DFT results

We ran DFT (LDA) on O6 Ti1 Zn2 Zr1 [No. 148] (ordered R-3 structure with 0% unlike-atom pairs) (remark: doubtful: it includes the strain energy of another functional's geometry) and found that its ΔE vs. R3 order is 14.56 meV/atom.